Computed values

## Hf$_5$S$_8$ (space group R-3m), Br$_{\mathrm{S}}$ center (3-fold site), 1 in 16
MS-PBEl results
remark: doubtful: it includes the strain energy of another functional's geometry
substitution energy: 0.83 eV

## Pt$_3$ZrMg$_2$ (space group P-3m1), Cd$_{\mathrm{Mg}}$ center (site 3 of 3), 1 in 12
SevenNet-l3i5 (machine-learned potential) results
substitution energy: 0.59 eV

## LaNiSnSi (space group Cmcm), (001) surface, 6.5 Å film
r2SCAN results
DOS within ~0.2 eV of E$_F$: 0.761 states/eV per atom

## ordered Cd$_{0.6}$Zn$_{0.4}$S$_{0.4}$Se$_{0.6}$ (space group R3m), (11-20) surface, 6.1 Å film
HSEsol results
IP: 6.37 eV

## BaB$_2$GeO$_6$ (space group R-3)
RS-DDH results
calculated widest gap in the density of states around E$_F$: 7.603 eV
calculated HOMO-LUMO energy gap ΔE$_{HL}$: 7.603 eV

## Sr$_2$GeAs$_2$ (space group P2$_1$/c)
PET-OMAD-S (machine-learned potential) results
atomic volume: 26.9 Å³ per atom

## cubic BaSnO3 (space group Pm-3m), Si substituting for Sn, 1 in 8
mBEEF results
remark: doubtful: it includes the strain energy of another functional's geometry
substitution energy: -1.01 eV

## Zr2TiVC4 (space group R3m)
r2SCAN results
unit-cell edge length a: 3.178 Å
c lattice constant: 30.90 Å
theoretical density: 6.069 g/cc
average nearest-neighbour interatomic distance: 2.223 Å
min. internuclear distance: 2.156 Å

## ZrTi6Sn4 (space group R-3m), neutral Sn interstitial, 33-atom cell
HISS results
DOS within ~0.4 eV of E$_F$: 0.594 states/eV per atom

## Al$_2$MgSe$_4$ (space group I-4), V$_{\mathrm{Se}}$[0] center, 56-atom cell
HISS results
calculated widest gap in the density of states around E$_F$: 3.479 eV
calculated HOMO-LUMO energy gap ΔE$_{HL}$: 3.479 eV

## Al$_5$Ni$_3$PtRu (space group P4mm)
PBEsol results
DOS within ~0.2 eV of E$_F$: 0.416 states/eV per atom
Hill-averaged shear modulus G$_H$: 79.10 GPa
E$_{VRH}$: 207.9 GPa
C$_{11}$: 238.9 GPa
C$_{12}$: 161.2 GPa
C$_{13}$: 154.9 GPa

## ordered Sr$_{0.5}$Ca$_{0.5}$PbTe$_2$ (space group P2/m), Bi$_{\mathrm{Pb}}$ center (site 1 of 2), 1 in 8
HSE06 results
calculated widest gap in the density of states around E$_F$: 0.870 eV
calculated HOMO-LUMO energy gap ΔE$_{HL}$: 0.611 eV
total spin moment m$_s$ of the cell: 1 μB
largest single-site spin moment (m$_{max}$): 0.474 μB

## Y$_5$LaAs$_6$ (space group C2/m), (010) surface, 12.3 Å film
HSE06 results
DOS within ~0.2 eV of E$_F$: 0.095 states/eV per atom

## β-cristobalite SiO2 (space group I-42d)
WC results
calculated widest gap in the density of states around E$_F$: 6.453 eV
calculated HOMO-LUMO energy gap ΔE$_{HL}$: 6.453 eV
experiment: SiO2 (phase not stated): band gap = 9.0 eV (indirect)

## RuTa$_2$Si$_2$ (space group C2/m), (001) surface, 7.9 Å film
PBEsol results
workfunction: 4.25 eV

## Si2C (space group P2/m)
r2SCAN results
ΔE$_f$: 0.16 eV per atom

## CuBaSi (space group P-6m2), (11-20) surface, 8.2 Å film
TM results
DOS within ~0.2 eV of E$_F$: 0.753 states/eV per atom

## Rh4Ge3Si (space group Pm)
r2SCAN results
unit-cell edge length a: 5.639 Å
cell length b: 3.242 Å
c lattice constant: 6.441 Å

## CrW$_3$V$_4$ (space group P4/mmm)
PBEsol results
DOS within ~0.4 eV of E$_F$: 0.899 states/eV per atom

## Pt2NiCu9 (space group P-3m1), (0001) surface, 6.3 Å film
r2SCAN results
remark: doubtful
workfunction: 5.01 eV

## BeSiSb$_2$ (space group I-42d)
HSE06 results
calculated widest gap in the density of states around E$_F$: 0.933 eV
calculated HOMO-LUMO energy gap ΔE$_{HL}$: 0.933 eV

## ordered Cs$_{1.5}$K$_{0.5}$ScInO$_4$ (space group C2/m)
HSE06 results
atomic volume: 16.1 Å³ per atom

## In$_3$Hg$_2$ZnP$_3$S$_3$ (space group Cm)
HSE06 results
atomic volume: 24.9 Å³ per atom

## In$_2$CdO$_4$ (space group I4$_1$/amd), Bi$_{\mathrm{Cd}}$ center, 1 in 4
r2SCAN results
unit-cell edge length a: 6.567 Å
c lattice constant: 9.275 Å
avg. dopant–NN distance (4 neighbors): 2.250 Å
change in cell volume per atom: 2.707 %